Simulation summary

Compound & Symmetry & Functional & Valence-band spin-splitting energy [meV] & Valence-band spin-splitting strength αv [eV Å] & Spin-orbit-induced spin splitting in the conduction band [meV] & Coefficient α of the linear-in-k spin splitting in the conduction band [eV Å] \\
\hline
C13H7F6N5 & C2/c & r2SCAN with spin–orbit coupling & 0.00 & 0.00 & 0.00 & 0.00 \\
InZnCsAs₂ & No. 12 & r2SCAN with spin–orbit coupling & 0.00 & 0.00 & 0.00 & 0.00 \\